DFT results

r²SCAN shifted to the HSE06 gap + spin-orbit coupling predicts that InAtBr<sub>2</sub> (space group #12) has a refractive index at 589 nm for light polarized at 34° to a of 2.29, an index of refraction along b at a wavelength of 589 nm of 2.55 and a refractive index at 48° from [001] at a wavelength of 589 nm of 2.89.
r2SCAN meta-GGA predicts that Y<sub>3</sub>MgGa (space group #63) has a shortest Y–Ga bond length of 3.13 Å and a shortest Y–Mg bond length of 3.16 Å.
r2SCAN meta-GGA gives MoPd<sub>6</sub>Cu (space group #123) a ratio of absorption cross-section to particle volume for a small sphere suspended in water at wavelengths of 400 to 700 nm of 9.4 μm²/μm³ and a ratio of absorption cross-section to particle volume for a small sphere suspended in water at wavelengths of 700 to 1350 nm of 2.2 μm²/μm³.
HSE06 hybrid DFT predicts that Ga<sub>7</sub>AlAs<sub>8</sub> (space group #216) has a calculated band gap with SOC of 1.35 eV.